{"compound": "polar orthorhombic (Pca21) HfO2 with In on 6.25% of the cation sites and compensating vacancies on 1.56% of the O sites", "system": "(001) film at 0% biaxial strain, one quasi-random Hf30In2O63 cell, single domain, axis 1 the long one and 3 along the polarization as counted from fluorite", "method": "r2SCAN+rVV10", "piezoelectric tensor component e33 at fixed internal coordinates [C/m2]": 0.58, "internal-strain contribution to the piezoelectric constant e33 [C/m2]": -1.77, "elastic constant C33 without internal-strain relaxation [GPa]": 451}
{"compound": "polar o-ZrO2 (Pca21) with 12.5% Y on the cation sublattice in adjacent-site clusters and 3.12% compensating vacancies on the O sublattice", "system": "zero external stress, Zr28Y4O62 periodic cell, one domain, index 1 for the long axis and 3 for the polar axis, pointing along P relative to fluorite", "method": "r2SCAN+rVV10", "remark": "the polar phase is strongly distorted", "piezoelectric tensor component e33 at fixed internal coordinates [C/m2]": 0.50, "internal-strain contribution to the piezoelectric constant e33 [C/m2]": -0.68, "elastic constant C33 without internal-strain relaxation [GPa]": 424}
{"compound": "wz-Zn0.67Mg0.33O with Al and compensating vacancies on 4.17% and 2.08% of the cation lattice sites, respectively", "system": "zero pressure, one Zn29Mg16Al2O48 SQS, single-domain state", "method": "r2SCAN+rVV10", "piezoelectric tensor component e33 at fixed internal coordinates [C/m2]": -0.45, "internal-strain contribution to the piezoelectric constant e33 [C/m2]": 1.94, "elastic constant C33 without internal-strain relaxation [GPa]": 294}
{"compound": "wurtzite AlN co-doped with Mg on 2.08% of cation sites and O on 2.08% of anion sites", "system": "zero pressure, one Al47MgN47O SQS, single-domain state", "method": "r2SCAN+rVV10", "piezoelectric tensor component e33 at fixed internal coordinates [C/m2]": -0.42, "internal-strain contribution to the piezoelectric constant e33 [C/m2]": 1.95, "elastic constant C33 without internal-strain relaxation [GPa]": 467}
{"compound": "wurtzite GaN doped with Sc (33.3% of all cation sites), with the dopants filling adjacent c-planes in sequence", "system": "Ga32Sc16N48 periodic cell, no epitaxial constraint, relaxed lattice, free of domain walls", "method": "r2SCAN+rVV10", "piezoelectric tensor component e33 at fixed internal coordinates [C/m2]": -0.94, "internal-strain contribution to the piezoelectric constant e33 [C/m2]": 1.93, "elastic constant C33 without internal-strain relaxation [GPa]": 368}
{"compound": "B-substituted wurtzite Al0.75Sc0.25N (2.08% cation-site substitution)", "system": "zero pressure, one Al35Sc12BN48 SQS, single-domain state", "method": "r2SCAN+rVV10", "piezoelectric tensor component e33 at fixed internal coordinates [C/m2]": -0.50, "internal-strain contribution to the piezoelectric constant e33 [C/m2]": 2.77, "elastic constant C33 without internal-strain relaxation [GPa]": 391}
{"compound": "polar orthorhombic ZrO2 with both Sn substitution (6.25% of cation sites) and uncompensated O-site vacancies (1.56% of O sites)", "system": "zero external stress, one Zr30Sn2O63 SQS supercell, one domain, index 1 for the long axis and 3 for the polar axis, pointing along P relative to fluorite", "method": "r2SCAN+rVV10", "piezoelectric tensor component e33 at fixed internal coordinates [C/m2]": 0.66, "internal-strain contribution to the piezoelectric constant e33 [C/m2]": -2.33, "elastic constant C33 without internal-strain relaxation [GPa]": 412}
{"compound": "polar orthorhombic (Pca21) ZrO2 with Sr on 6.25% of the cation sites and compensating vacancies on 3.12% of the O sites", "system": "(111) film with εxx = εyy = -2% in the film plane, one quasirandom Zr30Sr2O62 supercell, monodomain, index 1 for the long axis, index 3 for the polarization direction relative to fluorite", "method": "r2SCAN+rVV10", "remark": "functionals disagree widely", "piezoelectric tensor component e33 at fixed internal coordinates [C/m2]": 0.54, "internal-strain contribution to the piezoelectric constant e33 [C/m2]": -2.41}
{"compound": "wurtzite GaN with Zn on 16.7% of the cation sites and Hf on 16.7% of the cation sites", "system": "stress-free, one quasi-random Ga32Zn8Hf8N48 cell, single domain", "method": "r2SCAN+rVV10", "piezoelectric tensor component e33 at fixed internal coordinates [C/m2]": -0.90, "internal-strain contribution to the piezoelectric constant e33 [C/m2]": 2.51, "elastic constant C33 without internal-strain relaxation [GPa]": 407}
{"compound": "polar orthorhombic (Pca21) ZrO2 with Gd on 12.5% of the cation sites and compensating vacancies on 3.12% of the O sites", "system": "zero external stress, one Zr28Gd4O62 SQS supercell, one domain, index 1 for the long axis and 3 for the polar axis, pointing along P relative to fluorite", "method": "r2SCAN+rVV10", "remark": "a more distorted form of the stress-free polar phase is lower", "piezoelectric tensor component e33 at fixed internal coordinates [C/m2]": 0.54, "internal-strain contribution to the piezoelectric constant e33 [C/m2]": -1.65, "elastic constant C33 without internal-strain relaxation [GPa]": 411}
{"compound": "wurtzite AlN with Si on 4.17% of the cation sites and C on 4.17% of the anion sites", "system": "stress-free, one quasi-random Al46Si2C2N46 cell, single domain", "method": "r2SCAN+rVV10", "piezoelectric tensor component e33 at fixed internal coordinates [C/m2]": -0.44, "internal-strain contribution to the piezoelectric constant e33 [C/m2]": 1.96, "elastic constant C33 without internal-strain relaxation [GPa]": 476}
{"compound": "Si-substituted Pca2₁ HfO2, 6.25% of cation sites", "system": "(111) film with εxx = εyy = +2% in the film plane, one quasirandom Hf30Si2O64 supercell, monodomain, index 1 for the long axis, index 3 for the polarization direction relative to fluorite", "method": "r2SCAN+rVV10", "remark": "the polar phase is strongly distorted", "piezoelectric tensor component e33 at fixed internal coordinates [C/m2]": 0.43, "internal-strain contribution to the piezoelectric constant e33 [C/m2]": -2.70, "elastic constant C33 without internal-strain relaxation [GPa]": 455}
{"compound": "Ti-substituted Pca2₁ ZrO2, 6.25% of cation sites", "system": "(001) film with εxx = εyy = -3% in the film plane, one quasirandom Zr30Ti2O64 supercell, monodomain, index 1 for the long axis, index 3 for the polarization direction relative to fluorite", "method": "r2SCAN+rVV10", "remark": "functionals disagree widely", "piezoelectric tensor component e33 at fixed internal coordinates [C/m2]": 0.71, "internal-strain contribution to the piezoelectric constant e33 [C/m2]": -1.24}
{"compound": "Te-substituted Pca2₁ Hf0.5Zr0.5O2, 6.25% of cation sites", "system": "zero external stress, one Hf15Zr15Te2O64 SQS supercell, one domain, index 1 for the long axis and 3 for the polar axis, pointing along P relative to fluorite", "method": "r2SCAN+rVV10", "piezoelectric tensor component e33 at fixed internal coordinates [C/m2]": 0.65, "internal-strain contribution to the piezoelectric constant e33 [C/m2]": -1.75, "elastic constant C33 without internal-strain relaxation [GPa]": 426}
{"compound": "polar Pca2₁ Hf0.5Zr0.5O2 with cation-site fractions of 6.25% Ca and 12.5% Nb", "system": "zero external stress, one Hf13Zr13Nb4Ca2O64 SQS supercell, one domain, index 1 for the long axis and 3 for the polar axis, pointing along P relative to fluorite", "method": "r2SCAN+rVV10", "piezoelectric tensor component e33 at fixed internal coordinates [C/m2]": 0.63, "internal-strain contribution to the piezoelectric constant e33 [C/m2]": -2.33, "elastic constant C33 without internal-strain relaxation [GPa]": 431}
{"compound": "Pca21-phase ZrO2 doped with 3.12% Gd and 3.12% Ga (cation-site basis) and containing 1.56% compensating O vacancies (O-site basis)", "system": "zero external stress, one Zr30GdGaO63 SQS supercell, one domain, index 1 for the long axis and 3 for the polar axis, pointing along P relative to fluorite", "method": "r2SCAN+rVV10", "piezoelectric tensor component e33 at fixed internal coordinates [C/m2]": 0.62, "internal-strain contribution to the piezoelectric constant e33 [C/m2]": -1.97, "elastic constant C33 without internal-strain relaxation [GPa]": 426}